First-principles data

a 5-layer stack of MoS2 in AbA BcB AbA BaB CbC stacking, sites lettered from the bottom, anions in capitals / HSE06 on r2SCAN+rVV10 geometries (remark: not checked against measurements) / E<sub>VBM</sub>(Γ) − E<sub>vac</sub> (top side): -5.692 eV / layer-projected weight of the valence band maximum (VBM) on layer 1 from the bottom: 9 % / layer-projected weight of the valence band maximum (VBM) on layer 2 from the bottom: 37 % / layer-projected weight of the valence band maximum (VBM) on layer 3 from the bottom: 35 % / layer-projected weight of the valence band maximum (VBM) on layer 4 from the bottom: 16 % / layer-projected weight of the valence band maximum (VBM) on layer 5 from the bottom: 3 %